{"formula": "Sn4SeS3", "sg": "Pm, No. 6", "xc": "r2SCAN+rVV10", "remark": "without LO-TO splitting", "highest Γ-point phonon frequency [cm^-1]": 281}
{"formula": "scandium germanide (Sc5Ge3)", "sg": "P6_3/mcm, No. 193", "xc": "r2SCAN meta-GGA", "remark": "without LO-TO splitting", "highest Γ-point phonon frequency [cm^-1]": 308}
{"formula": "SmZrF7", "sg": "P21", "xc": "r2SCAN meta-GGA", "remark": "without LO-TO splitting", "highest Γ-point phonon frequency [cm^-1]": 633}
{"formula": "K2MgZr2Se6", "sg": "C2/m", "xc": "r2SCAN+rVV10", "remark": "without LO-TO splitting", "highest Γ-point phonon frequency [cm^-1]": 266}
{"formula": "MnCrNbO6", "sg": "P42nm", "xc": "r2SCAN+U", "remark": "without LO-TO splitting", "highest Γ-point phonon frequency [cm^-1]": 821}
{"formula": "MnSbO", "sg": "P4/nmm, No. 129", "xc": "r2SCAN+rVV10", "remark": "has imaginary modes; without LO-TO splitting", "highest Γ-point phonon frequency [cm^-1]": 535}
{"formula": "LaNb3O9", "sg": "P21/m", "xc": "r2SCAN meta-GGA", "remark": "has imaginary modes; without LO-TO splitting", "highest Γ-point phonon frequency [cm^-1]": 927}
{"formula": "Ca3GeO", "sg": "Pnma", "xc": "r2SCAN meta-GGA", "remark": "without LO-TO splitting", "highest Γ-point phonon frequency [cm^-1]": 428}